LAK ΔSCF on r²SCAN geometries gives a Ga atom (neighbours O at 1.80, 1.89 and 1.92 Å; H at 1.59 and 2.01 Å; nearest metal Ga at 2.91 Å; 1.59 Å from the defect) at an O vacancy holding two H (charge 0; as two H on metals; the missing O was bonded to 2 In and 1 Ga; nearest metals Ga at 1.8 Å, In at 2.1 Å, In at 2.5 Å, Ga at 3.0 Å and Zn at 3.0 Å) in amorphous 2:3:1 indium-gallium-zinc oxide (remark: not checked against measurements; a learned potential made the glass) a core-electron binding energy shift ΔCEBE of Ga 2p from the Ga mean in the defect-free film of 0.05 eV. HSE06 ΔSCF on r²SCAN geometries predicts that a Ga atom (with a share of the trapped electrons; neighbours O at 1.90, 1.90 and 1.94 Å; nearest metal Ga at 2.65 Å; 1.55 Å from the defect) at an O vacancy (charge 0; the missing O was bonded to 3 Ga; nearest metals Ga at 1.5 Å, Ga at 1.6 Å, Ga at 2.1 Å, Ga at 3.3 Å and Ga at 3.4 Å) in a-InGaO (In:Ga = 1:5) (remark: not checked against measurements; a learned potential made the glass) has a core-electron binding energy shift ΔCEBE of Ga 2p from the Ga mean in the defect-free film of -0.19 eV. r²SCAN ΔSCF gives a Ga atom (neighbours O at 1.80, 1.87, 1.88 and 1.88 Å; nearest metal Ga at 2.87 Å; 2.11 Å from the defect) at an O vacancy (charge +2; the missing O was bonded to 2 Ga and 2 Zn; nearest metals Ga at 2.1 Å, Zn at 2.2 Å, Ga at 2.4 Å, Ga at 3.5 Å and Zn at 3.5 Å) in a-GaZnO (Ga:Zn = 2:1) (remark: not checked against measurements; a learned potential made the glass; includes a lasting rearrangement of the glass; without the cell's charged background, about 0.2 eV higher per unit of positive charge) a core-electron binding energy shift ΔCEBE of Ga 2p from the Ga mean in the defect-free film of 0.45 eV. PBEsol ΔSCF on r²SCAN geometries gives the Ga_Hf-C_O associate in HfZrO4 (hafnium zirconium oxide) (space group Pc) (polar orthorhombic phase, Hf and Zr in alternate (001) planes, charge +3, on the O site with 2 Zr at 2.04 to 2.16 Å and 1 Hf at 2.13 Å, atom: Ga with 4 O at 1.83 to 2.16 Å and 1 C at 1.94 Å, part of the defect) (remark: such values missed their lab check, which had only other elements) a Ga 2p binding energy minus that of gallium substituting for hafnium in charge state -1 of 0.08 eV. r²SCAN ΔSCF on HSE06 geometries predicts that a Ga atom (bonded to 3 N at 1.94 to 1.97 Å; 1.9 Å from the defect's centre; 4.0 Å into the GaN from the interface at the N face (000-1) of GaN) at an N vacancy (charge +1; 3.3 Å into the GaN from the interface at the N face (000-1) of GaN) in a stack of GaN with Si3N4 films on its polar faces (remark: atoms' shifts narrowly missed their lab check; one small model of the interface) has a ΔBE(Ga 2p) vs. the interior average of defect-free GaN of 0.44 eV. HSE06 ΔSCF on r²SCAN geometries gives a Ga atom (neighbours O at 1.95, 1.98, 1.99, 1.99 and 2.01 Å; H at 1.75 Å; nearest metal In at 2.97 Å; 1.75 Å from the defect) at an O vacancy holding one H (charge -1; as H on metal; the missing O was bonded to 2 In and 1 Ga; nearest metals Ga at 1.5 Å, In at 2.0 Å, In at 2.6 Å, In at 3.2 Å and Ga at 3.2 Å) in a-InGaO (In:Ga = 2:1) (remark: not checked against measurements; a learned potential made the glass; it may ionize in a larger cell; metals trap two of the electrons, and in HSE06 such forms are almost never as stable as charge +1; without the cell's charged background, about 0.2 eV higher per unit of positive charge) a core-electron binding energy shift ΔCEBE of Ga 2p from the Ga mean in the defect-free film of -0.49 eV. LAK ΔSCF on r²SCAN geometries predicts that a Ga atom (with a share of the trapped electrons; neighbours O at 1.86, 1.90, 1.99 and 2.11 Å; nearest metal In at 2.65 Å; 3.57 Å from the defect) at interstitial H (charge -1; as a hydroxyl; nearest metals Zn at 2.6 Å, Zn at 2.6 Å, Zn at 2.6 Å, Ga at 2.7 Å and Zn at 2.7 Å) in amorphous In-Ga-Zn oxide (In:Ga:Zn = 1:3:6) (remark: not checked against measurements; a learned potential made the glass; metals trap two of the electrons, and in HSE06 such forms are almost never as stable as charge +1; includes a lasting rearrangement of the glass; without the cell's charged background, about 0.2 eV higher per unit of positive charge) has a core-electron binding energy shift ΔCEBE of Ga 2p from the Ga mean in the defect-free film of -0.56 eV. HSE06 ΔSCF on r²SCAN geometries predicts that a Ga atom (with a share of the trapped electrons; neighbours O at 1.88, 1.90 and 1.94 Å; H at 1.96 Å; nearest metal In at 2.74 Å; 1.61 Å from the defect) at an O vacancy holding one H (charge -1; as H on metal; the missing O was bonded to 2 In and 2 Ga; nearest metals Ga at 1.6 Å, In at 2.1 Å, Ga at 2.2 Å, In at 2.8 Å and Zn at 3.4 Å) in amorphous 3:2:1 indium-gallium-zinc oxide (remark: not checked against measurements; a learned potential made the glass; it may ionize in a larger cell; metals trap two of the electrons, and in HSE06 such forms are almost never as stable as charge +1; without the cell's charged background, about 0.2 eV higher per unit of positive charge) has a core-electron binding energy shift ΔCEBE of Ga 2p from the Ga mean in the defect-free film of -0.45 eV.